Relaxed structures from a DFT study of interstitial H in Ga3AlP4 (P-43m)

They can include metastable forms and reference structures, such as a clean host or a free molecule. Learned potentials proposed many of the starting structures, and made any amorphous part.

A periodic cell (Al12Ga36HP48, charge +1), relaxed in r2SCAN:
97
Lattice="5.4595 10.9189 5.4595 5.4595 5.4595 -10.9189 -5.4595 10.9189 -5.4595" pbc="T T T"
P 1.359 17.743 -15.016
Ga 2.721 16.376 -13.65
Ga -0.006 13.652 -13.644
Ga 2.708 11.016 -13.544
P 1.359 15.017 -12.284
P 4.088 17.74 -12.286
P 4.111 12.334 -12.223
Ga 2.731 8.193 -10.908
Al 5.465 10.921 -10.893
Ga -2.724 13.648 -10.919
Ga 2.705 13.669 -10.888
Al 5.41 16.332 -10.928
Al -0.004 16.377 -10.919
Ga 2.72 19.105 -10.923
Al 5.446 21.839 -10.895
Al 5.459 27.289 -10.914
P 1.352 12.28 -9.552
P -1.368 15.015 -9.557
P 1.36 17.744 -9.559
P 4.076 20.478 -9.558
P 4.093 9.556 -9.55
P 6.828 12.292 -9.547
P 4.073 15.011 -9.53
P 6.772 17.696 -9.545
Ga 2.732 5.463 -8.196
Ga 0 8.193 -8.194
Ga 5.458 8.187 -8.189
Ga -2.726 10.917 -8.187
Ga 2.727 10.921 -8.19
Ga 8.189 10.921 -8.183
Ga -0.005 13.649 -8.19
Ga 5.457 13.647 -8.185
Ga 2.723 16.392 -8.182
Ga 0.002 19.107 -8.191
Ga 5.438 19.132 -8.192
Ga 2.723 21.847 -8.186
P 4.095 6.82 -6.827
P 1.362 9.555 -6.829
P 6.823 9.555 -6.829
P -1.366 12.285 -6.825
P 4.093 12.283 -6.824
P 1.36 15.017 -6.83
P 6.826 15.018 -6.83
P 9.549 17.741 -6.817
P 4.099 17.751 -6.824
P 1.362 20.479 -6.827
P 6.824 20.473 -6.823
P 4.095 23.201 -6.824
Al 0.05 5.51 -5.505
Ga -2.733 8.195 -5.458
Ga 2.734 8.189 -5.474
Al -0.007 10.911 -5.469
Al 5.46 10.918 -5.469
Ga 2.723 13.646 -5.473
Ga 8.193 13.651 -5.46
Al 0.001 16.376 -5.466
Al 5.467 16.385 -5.468
Ga 2.731 19.113 -5.46
Al 5.451 21.835 -5.455
Ga -2.72 13.637 -5.447
P 1.375 6.839 -4.089
P 4.104 9.541 -4.115
P -1.37 9.557 -4.096
P 1.356 12.282 -4.109
P 6.822 12.286 -4.106
P -1.377 15.026 -4.105
P 4.091 15.017 -4.118
P 9.552 15.014 -4.094
P 1.361 17.746 -4.105
P 6.821 17.746 -4.098
P 4.09 20.475 -4.094
Ga 2.717 10.877 -2.781
Ga -0.045 13.634 -2.774
Ga 5.464 13.67 -2.765
Ga 2.747 16.386 -2.762
Ga 2.743 5.462 -2.729
Ga -0.007 8.197 -2.731
Ga 0.007 19.102 -2.724
Ga 0.077 2.695 -2.642
P 4.1 6.829 -1.365
P 1.363 9.555 -1.37
P 4.124 12.237 -1.421
P 1.319 15.041 -1.42
P 6.825 15.006 -1.375
P -1.357 17.742 -1.36
P 4.085 17.746 -1.37
P 1.363 20.477 -1.366
P 1.397 4.113 -1.33
Ga 2.413 13.326 -0.343
Ga 2.728 8.183 -0.004
Al 5.464 10.9 0.02
H 3.343 14.361 0.922
P 4.096 9.541 1.363
P 6.823 12.287 1.362
P 1.367 17.746 1.368
P 4.279 15.207 1.587
Ga 2.75 10.901 2.728

A periodic cell (Al12Ga36HP48, charge +1), relaxed in r2SCAN:
97
Lattice="5.4595 10.9189 5.4595 5.4595 5.4595 -10.9189 -5.4595 10.9189 -5.4595" pbc="T T T"
Al 0.003 16.37 -16.373
Ga -0.004 13.651 -13.648
P 1.36 15.013 -12.287
Ga 2.683 19.093 -10.963
Ga 2.724 13.652 -10.923
Al -0.014 16.367 -10.923
Ga 2.812 8.154 -10.831
Al -0.029 10.997 -10.829
P -1.375 15.014 -9.553
P 4.089 15.011 -9.558
P 1.349 17.739 -9.564
P 4.04 20.498 -9.602
P 6.811 23.203 -9.561
P 4.129 9.57 -9.515
P 1.373 12.324 -9.51
Ga 5.129 18.781 -8.525
Ga -0.002 8.19 -8.18
Ga 5.47 8.173 -8.173
Ga 2.731 10.922 -8.168
Ga 5.454 13.64 -8.192
Ga -0.025 13.661 -8.164
Ga 2.674 16.33 -8.204
Ga 8.19 16.359 -8.165
Ga 2.705 21.843 -8.165
H 6.142 19.797 -7.317
P 4.089 6.82 -6.823
P 1.362 9.554 -6.824
P 6.812 9.566 -6.836
P -1.374 12.277 -6.817
P 4.097 12.289 -6.814
P 1.342 15.006 -6.804
P 6.824 14.998 -6.825
P 4.04 17.691 -6.809
P 1.343 20.475 -6.828
P 4.096 23.201 -6.823
P 7.025 20.667 -6.608
Ga 2.726 8.186 -5.46
Al -0.005 10.912 -5.459
Al 5.454 10.915 -5.453
Ga -2.735 13.647 -5.46
Ga 2.726 13.646 -5.453
Ga 8.193 13.639 -5.452
Al -0.009 16.384 -5.452
Al 5.477 16.357 -5.461
Ga 2.705 19.129 -5.462
P 1.36 6.819 -4.104
P -1.372 9.551 -4.098
P 4.089 9.553 -4.097
P -4.098 12.283 -4.097
P 1.356 12.282 -4.098
P 6.819 12.283 -4.093
P -1.373 15.016 -4.097
P 4.093 15.019 -4.098
P 9.55 15.014 -4.095
P 6.815 17.743 -4.094
P 1.361 17.75 -4.099
P 4.088 20.469 -4.092
Ga -2.671 5.522 -2.77
Ga 0.003 2.728 -2.728
Ga 2.724 5.462 -2.73
Ga 0.009 8.192 -2.746
Ga 5.447 8.183 -2.735
Ga -2.735 10.912 -2.736
Ga 2.729 10.922 -2.737
Ga -0.008 13.645 -2.741
Ga 5.458 13.652 -2.728
Ga 2.732 16.386 -2.737
Ga 8.187 16.373 -2.726
Ga 0 19.111 -2.727
Ga 2.72 21.84 -2.726
P 1.362 4.094 -1.369
P -1.339 6.843 -1.354
P 4.093 6.823 -1.364
P 1.377 9.542 -1.386
P -1.369 12.28 -1.371
P 4.093 12.285 -1.367
P 1.36 15.014 -1.386
P 6.823 15.012 -1.366
P -1.365 17.743 -1.365
P 4.093 17.74 -1.364
P 1.361 20.474 -1.365
Al 0.015 5.456 0.004
Ga 2.731 8.187 -0.001
Al -0.01 10.872 -0.047
Al 5.449 10.923 0.006
Ga 8.183 13.648 0.002
Ga 2.731 13.668 -0.028
Al 0.014 16.376 -0.025
Al 5.46 16.374 -0.007
Ga 2.728 19.108 -0.007
P 1.384 12.234 1.309
P 1.365 6.83 1.362
P 4.088 9.557 1.367
P 6.818 12.284 1.361
P 4.091 15.007 1.36
Ga 2.73 5.462 2.726
P 4.098 12.281 4.097

A periodic cell (Al12Ga36HP48, charge +1), relaxed in r2SCAN with forces of up to 0.11 eV/Å left:
97
Lattice="5.4595 10.9189 5.4595 5.4595 5.4595 -10.9189 -5.4595 10.9189 -5.4595" pbc="T T T"
P 1.358 17.751 -15.003
Ga 2.727 10.929 -13.648
Ga 0.009 13.643 -13.643
Ga 2.726 16.386 -13.637
P 4.091 12.282 -12.279
P 1.362 15.014 -12.283
P 4.097 17.744 -12.278
Al 5.417 5.471 -10.865
Ga 2.736 8.191 -10.915
Al 5.456 10.922 -10.913
Al 0.044 10.969 -10.95
Ga 2.732 13.652 -10.921
Al 0.007 16.384 -10.918
Al 5.456 16.372 -10.917
Ga 2.729 19.109 -10.92
P 4.092 9.557 -9.554
P 6.82 12.285 -9.555
P 4.095 15.004 -9.558
P 1.365 17.747 -9.556
P 4.093 20.474 -9.554
P 1.365 12.295 -9.537
P -1.368 15.033 -9.547
Ga 2.755 5.436 -8.166
Ga 0.102 8.08 -8.162
Ga 5.455 8.196 -8.179
Ga 2.739 10.918 -8.183
Ga 8.182 10.931 -8.177
Ga 5.459 13.644 -8.188
Ga 0.005 13.683 -8.196
Ga 2.726 16.361 -8.21
Ga 8.181 16.385 -8.184
Ga 5.458 19.104 -8.201
Ga 2.731 21.837 -8.196
Ga -3.044 11.265 -7.881
P 4.113 17.701 -6.857
P 4.097 6.827 -6.815
P 1.367 9.551 -6.829
P 6.823 9.56 -6.821
P -1.338 12.34 -6.768
P 4.097 12.283 -6.82
P 1.368 15.02 -6.816
P 6.829 15.007 -6.829
P 9.555 17.746 -6.82
P 1.369 20.474 -6.826
P 6.824 20.47 -6.83
P 4.086 23.206 -6.819
Ga 2.747 2.763 -5.463
Al 5.459 10.916 -5.455
Ga 2.73 13.641 -5.457
Ga 8.189 13.643 -5.459
Al -0.007 16.378 -5.457
Al 5.464 16.35 -5.461
Ga 2.699 19.018 -5.536
Al -0.001 5.457 -5.445
Ga -2.709 8.189 -5.438
Ga 2.732 8.187 -5.448
Al 0.002 10.891 -5.44
Ga -2.745 13.699 -5.407
P 4.279 20.25 -4.262
P 1.359 6.828 -4.092
P -1.369 9.556 -4.077
P 4.095 9.555 -4.093
P 1.358 12.28 -4.1
P 6.822 12.285 -4.096
P -1.359 15.033 -4.069
P 4.093 15.008 -4.093
P 9.546 14.991 -4.072
P 1.361 17.742 -4.088
P 6.873 17.686 -4.112
H 3.428 20.831 -3.275
Ga -0.043 2.773 -2.715
Ga 2.726 5.473 -2.721
Ga 0.002 8.186 -2.718
Ga 5.457 8.186 -2.732
Ga 2.729 10.916 -2.731
Ga 0.001 13.642 -2.724
Ga 5.458 13.642 -2.73
Ga 2.732 16.367 -2.73
Ga -0.022 19.11 -2.745
P 1.36 4.103 -1.363
P 4.098 6.829 -1.36
P 1.365 9.558 -1.364
P 4.098 12.279 -1.362
P 1.365 15.013 -1.366
P 6.815 15.016 -1.361
P -1.355 17.746 -1.358
P 4.094 17.737 -1.362
P 1.317 20.468 -1.315
Ga 2.722 8.184 -0.002
Al 5.439 10.892 -0.004
Ga 2.726 13.641 -0.003
Al 0.001 16.37 0.001
P 6.774 12.336 1.329
P 4.078 9.558 1.366
P 1.363 12.283 1.359
P 4.072 15.023 1.36
P 1.36 17.744 1.359

A periodic cell (Al6Ga18HP24, charge +1), relaxed in HSE06 with forces of up to 0.29 eV/Å left:
49
Lattice="-5.4595 -5.4595 5.4595 -5.4595 5.4595 5.4595 -5.4595 0 -10.9189" pbc="T T T"
P -6.865 1.323 -6.784
Ga -8.1 -2.696 -5.549
Al -10.902 0.012 -5.467
Al -5.428 -0.001 -5.439
Ga -8.217 2.732 -5.432
P -9.336 -4.296 -4.314
P -6.814 -1.364 -4.098
P -9.561 1.364 -4.09
P -4.087 1.356 -4.076
H -10.1 -3.374 -3.529
Ga -8.179 0.013 -2.751
Ga -5.447 -2.719 -2.723
Ga -2.723 -0.014 -2.727
Ga -10.907 2.74 -2.744
Ga -5.446 2.715 -2.716
Ga -11.257 -2.406 -2.396
P -6.812 -4.085 -1.363
P -4.093 -1.359 -1.359
P -12.245 1.346 -1.402
P -6.829 1.36 -1.366
P -9.554 4.093 -1.366
P -9.523 -1.323 -1.317
Ga -8.185 -2.758 0.023
Al -10.903 0.04 0.041
Al -5.472 -0.011 -0.009
Ga -8.182 2.731 0.001
P -12.251 -1.39 1.355
P -6.837 -1.36 1.36
P -1.367 -1.365 1.367
P -9.541 1.385 1.384
P -4.119 1.355 1.355
P -6.819 4.094 1.362
Ga -5.472 -2.719 2.718
Ga -8.191 -0.004 2.735
Ga -2.759 -0.003 2.698
Ga -5.474 2.713 2.719
Ga -13.572 -0.062 2.771
P -6.829 -4.082 4.086
P -9.555 -1.363 4.1
P -4.097 -1.367 4.088
P -6.824 1.356 4.101
P -4.09 4.072 4.068
Al -5.508 5.399 5.385
Ga -8.218 -2.755 5.454
Al -10.921 -0.003 5.461
Ga -8.189 2.73 5.451
P -6.874 -1.323 6.793
P -9.575 1.388 6.809
Ga -8.237 0.043 8.177

A periodic cell (Al6Ga18HP24, net moment 1 μB), relaxed in HSE06 with forces of up to 0.11 eV/Å left:
49
Lattice="-5.4595 -5.4595 5.4595 -5.4595 5.4595 5.4595 -5.4595 0 -10.9189" pbc="T T T"
P -6.836 1.375 -6.815
Ga -8.212 2.726 -5.453
Ga -8.197 -2.72 -5.443
Al -5.477 0.017 -5.44
P -9.572 -4.075 -4.077
P -6.844 -1.343 -4.074
P -9.572 1.373 -4.078
P -4.103 1.376 -4.08
Ga -10.929 -2.707 -2.705
Ga -5.475 -2.72 -2.721
Ga -8.216 0.01 -2.701
Ga -2.742 0.014 -2.711
Ga -5.466 2.727 -2.706
Ga -10.926 2.756 -2.727
P -12.307 1.389 -1.385
P -6.845 -4.075 -1.348
P -9.596 -1.327 -1.323
P -4.111 -1.345 -1.349
P -6.84 1.372 -1.345
P -9.572 4.112 -1.347
Ga -8.214 -2.707 0.011
Al -5.473 0.014 0.021
Ga -8.192 2.756 0.008
Al -10.981 0.057 0.063
H -12.071 1.206 1.144
P -12.308 -1.389 1.389
P -6.837 -1.355 1.379
P -1.381 -1.344 1.374
P -9.534 1.388 1.389
P -4.11 1.381 1.381
P -6.833 4.116 1.381
Ga -5.471 -2.711 2.747
Ga -13.658 0.016 2.737
Ga -2.746 0.015 2.742
Ga -5.473 2.747 2.744
Ga -8.189 0.006 2.754
P -6.839 -4.076 4.108
P -9.569 -1.35 4.11
P -4.109 -1.346 4.11
P -6.835 1.384 4.113
P -4.111 4.111 4.112
Al -5.475 -5.437 5.474
Ga -8.204 -2.716 5.474
Al -10.935 0.021 5.471
Al -5.476 0.014 5.474
Ga -8.204 2.75 5.471
P -6.837 -1.354 6.837
P -9.57 1.385 6.835
Ga -8.214 0.004 8.19

A periodic cell (Al6Ga18HP24, charge -1), relaxed in HSE06 with forces of up to 0.12 eV/Å left:
49
Lattice="-5.4595 -5.4595 5.4595 -5.4595 5.4595 5.4595 -5.4595 0 -10.9189" pbc="T T T"
P -9.544 -1.369 -6.793
P -6.818 1.366 -6.833
Al -10.914 -0.001 -5.451
Ga -8.198 2.691 -5.455
Ga -8.13 -2.784 -5.421
Al -5.476 0.008 -5.44
P -9.58 -4.079 -4.071
P -6.851 -1.324 -4.068
P -9.566 1.354 -4.076
Ga -10.924 2.758 -2.757
Ga -10.893 -2.676 -2.676
Ga -8.252 -0.021 -2.658
Ga -2.746 -0.002 -2.716
Ga -5.467 2.69 -2.717
P -12.315 1.396 -1.474
P -4.129 -1.361 -1.369
P -6.857 -4.076 -1.346
P -15.007 -1.347 -1.347
P -6.835 1.354 -1.338
P -9.574 4.1 -1.347
P -9.687 -1.244 -1.229
Ga -8.244 -2.677 -0.024
Al -5.461 0 0.016
Ga -8.168 2.758 0.008
Al -11.177 0.262 0.253
H -12.175 1.29 1.249
P -1.378 -1.33 1.35
P -9.545 -4.091 1.363
P -12.325 -1.451 1.407
P -6.825 -1.372 1.368
P -9.454 1.392 1.401
P -4.102 1.378 1.372
P -6.807 4.125 1.375
Ga -5.451 -2.707 2.743
Ga -13.645 0.003 2.72
Ga -2.747 0.002 2.745
Ga -10.958 2.681 2.674
Ga -5.457 2.749 2.745
Ga -8.151 0.002 2.753
P -6.833 -4.079 4.09
P -9.569 -1.354 4.089
P -6.81 1.381 4.122
Ga -8.204 2.762 5.45
Al -5.467 -5.427 5.462
Ga -8.2 -2.718 5.459
Al -10.932 0.03 5.452
P -6.822 -1.37 6.822
P -9.57 1.386 6.809
Ga -8.208 0.001 8.148

A periodic cell (Al6Ga18HP24, charge +1), relaxed in DD-RSH-CAM with forces of up to 0.13 eV/Å left:
49
Lattice="-5.4595 -5.4595 5.4595 -5.4595 5.4595 5.4595 -5.4595 0 -10.9189" pbc="T T T"
P -6.86 1.315 -6.784
Ga -8.101 -2.695 -5.548
Al -10.901 0.013 -5.467
Al -5.428 -0.002 -5.438
Ga -8.215 2.73 -5.434
P -9.346 -4.293 -4.311
P -6.811 -1.362 -4.1
P -9.564 1.361 -4.092
P -4.09 1.353 -4.077
H -10.1 -3.375 -3.534
Ga -8.178 0.014 -2.752
Ga -5.446 -2.718 -2.722
Ga -2.722 -0.014 -2.726
Ga -10.908 2.739 -2.743
Ga -5.448 2.716 -2.717
Ga -11.253 -2.409 -2.397
P -4.095 -1.356 -1.356
P -12.244 1.34 -1.398
P -6.827 1.358 -1.363
P -9.558 4.096 -1.363
P -9.521 -1.32 -1.314
Ga -8.184 -2.759 0.024
Al -10.901 0.039 0.04
Al -5.473 -0.011 -0.01
Ga -8.182 2.732 0.001
P -12.25 -1.385 1.35
P -6.835 -1.357 1.357
P -1.365 -1.362 1.365
P -9.543 1.383 1.382
P -4.124 1.352 1.352
P -6.816 4.097 1.36
Ga -5.473 -2.718 2.718
Ga -8.191 -0.004 2.736
Ga -2.761 -0.004 2.698
Ga -5.473 2.715 2.72
Ga -13.574 -0.061 2.773
P -6.826 -4.084 4.088
P -9.558 -1.36 4.103
P -4.101 -1.365 4.091
P -12.269 1.372 4.099
P -6.821 1.353 4.104
P -4.091 4.076 4.072
Al -5.509 5.4 5.386
Ga -8.22 -2.756 5.454
Al -10.921 -0.003 5.461
Ga -8.188 2.73 5.451
P -6.868 -1.324 6.787
P -9.578 1.385 6.806
Ga -8.235 0.04 8.174

A periodic cell (Al6Ga18HP24, net moment 1 μB), relaxed in DD-RSH-CAM with forces of up to 0.12 eV/Å left:
49
Lattice="-5.4595 -5.4595 5.4595 -5.4595 5.4595 5.4595 -5.4595 0 -10.9189" pbc="T T T"
P -9.574 -1.34 -6.802
P -6.831 1.369 -6.81
Ga -8.212 2.726 -5.454
Ga -8.197 -2.721 -5.443
Al -5.477 0.018 -5.439
P -9.577 -4.081 -4.082
P -6.838 -1.338 -4.081
P -9.577 1.367 -4.083
P -4.108 1.37 -4.085
Ga -10.929 -2.707 -2.706
Ga -5.475 -2.72 -2.721
Ga -8.216 0.009 -2.702
Ga -2.742 0.013 -2.712
Ga -5.466 2.727 -2.707
Ga -10.926 2.757 -2.728
P -12.301 1.383 -1.38
P -6.839 -4.08 -1.343
P -9.602 -1.321 -1.317
P -4.117 -1.34 -1.342
P -6.834 1.367 -1.34
P -9.578 4.117 -1.34
Ga -8.214 -2.707 0.011
Al -5.474 0.015 0.021
Ga -8.192 2.756 0.008
Al -10.982 0.058 0.064
H -12.071 1.206 1.144
P -12.303 -1.384 1.383
P -6.831 -1.35 1.373
P -1.375 -1.339 1.368
P -9.54 1.383 1.384
P -4.115 1.376 1.375
P -6.827 4.121 1.375
Ga -5.471 -2.711 2.746
Ga -13.658 0.015 2.737
Ga -2.746 0.014 2.742
Ga -5.473 2.747 2.744
Ga -8.189 0.006 2.754
P -6.833 -4.081 4.113
P -9.575 -1.344 4.117
P -6.829 1.379 4.118
P -4.117 4.116 4.119
Al -5.476 -5.436 5.475
Ga -8.204 -2.716 5.474
Al -10.935 0.022 5.472
Al -5.477 0.015 5.474
Ga -8.204 2.75 5.471
P -6.831 -1.349 6.831
P -9.575 1.38 6.83
Ga -8.214 0.003 8.19

A periodic cell (Al6Ga18HP24, charge -1), relaxed in DD-RSH-CAM with forces of up to 0.12 eV/Å left:
49
Lattice="-5.4595 -5.4595 5.4595 -5.4595 5.4595 5.4595 -5.4595 0 -10.9189" pbc="T T T"
P -9.541 -1.372 -6.785
P -6.814 1.363 -6.833
Al -10.912 -0.003 -5.452
Ga -8.198 2.69 -5.457
Ga -8.125 -2.787 -5.416
Al -5.474 0.009 -5.441
P -9.586 -4.081 -4.075
P -6.849 -1.315 -4.07
P -9.567 1.35 -4.079
Ga -10.922 2.76 -2.758
Ga -10.89 -2.672 -2.673
Ga -8.255 -0.023 -2.654
Ga -2.748 -0.005 -2.715
Ga -5.465 2.689 -2.717
P -12.311 1.393 -1.474
P -4.139 -1.363 -1.372
P -6.855 -4.079 -1.34
P -15.01 -1.344 -1.344
P -6.831 1.351 -1.337
P -9.573 4.107 -1.348
P -9.697 -1.235 -1.219
Ga -8.246 -2.673 -0.026
Al -5.461 -0.001 0.014
Ga -8.168 2.759 0.005
Al -11.179 0.266 0.256
P -1.376 -1.329 1.346
H -12.181 1.296 1.255
P -9.545 -4.094 1.359
P -12.322 -1.449 1.404
P -6.82 -1.371 1.365
P -9.454 1.39 1.398
P -4.105 1.373 1.37
P -6.805 4.127 1.373
Ga -5.449 -2.707 2.745
Ga -13.642 0.007 2.716
Ga -2.748 0 2.747
Ga -10.963 2.677 2.669
Ga -5.456 2.749 2.746
Ga -8.149 0 2.753
P -6.832 -4.082 4.091
P -9.572 -1.351 4.092
P -6.807 1.378 4.126
Ga -8.207 2.762 5.447
Al -5.469 -5.427 5.462
Ga -8.201 -2.719 5.459
Al -10.931 0.03 5.453
P -6.818 -1.37 6.818
P -9.571 1.384 6.806
Ga -8.208 -0.001 8.147

A periodic cell (Al6Ga18HP24, atomic moments summing to 0.5 μB), relaxed in r2SCAN:
49
Lattice="-5.4595 -5.4595 5.4595 -5.4595 5.4595 5.4595 -5.4595 0 -10.9189" pbc="T T T"
H -6.582 1.128 -9.733
P -6.845 1.384 -6.806
Ga -8.192 -2.705 -5.456
Al -5.467 0.018 -5.456
Al -10.936 0.015 -5.435
Ga -8.213 2.752 -5.445
P -9.532 -4.069 -4.071
P -6.828 -1.344 -4.09
P -9.557 1.37 -4.077
Ga -10.929 -2.717 -2.715
Ga -5.474 -2.706 -2.715
Ga -13.67 0.011 -2.702
Ga -8.194 0.006 -2.71
Ga -2.745 0.006 -2.741
Ga -10.929 2.724 -2.714
Ga -5.465 2.739 -2.712
P -6.835 -4.081 -1.363
P -4.097 -1.349 -1.355
P -6.841 1.386 -1.351
P -9.569 4.098 -1.358
P -9.564 -1.346 -1.343
P -12.292 1.372 -1.343
Ga -8.193 -2.714 0.007
Al -10.928 0.013 0.025
Al -5.469 0.019 0.003
Ga -8.207 2.738 0.018
Al -0.053 0.052 0.054
P -9.566 -4.073 1.369
P -12.29 -1.361 1.38
P -1.394 -1.388 1.385
P -6.836 -1.339 1.37
P -9.571 1.381 1.386
P -4.111 1.382 1.376
P -6.83 4.1 1.371
Ga -5.471 -2.708 2.726
Ga -13.652 -0.003 2.746
Ga -8.207 0.011 2.742
Ga -2.748 0.011 2.743
Ga -5.469 2.749 2.75
P -6.845 -4.076 4.071
P -4.121 -1.353 4.114
P -9.576 -1.342 4.112
P -6.831 1.369 4.1
P -4.13 4.125 4.129
Ga -8.201 -2.72 5.463
Al -10.939 0.02 5.471
Ga -8.209 2.719 5.46
P -6.845 -1.351 6.843
P -9.567 1.372 6.839
